With r²SCAN+rVV10, we obtain for the reaction B-N + CH3OH → B-OCH3 + H-N of one molecule with one B-N bond in amorphous SiBCN (hydrogen content 8 at.%, cell composition Si28B24N54C8H10) (at one 1.44 Å bond picked as typical, with the attacked B bonded to 2 N and 1 C, and the leaving N to 2 B and 1 Si at angles of 117° and 121° to the bond, in the product) (remark: the glass is a bond-switching model; the attacked bond doesn't fully break) a Bader charge of the attacked B of 2.24 e, a Bader charge of the leaving N of -2.00 e, a Bader charge of the molecule's O of -1.37 e and a Bader charge of the transferred H of 0.45 e.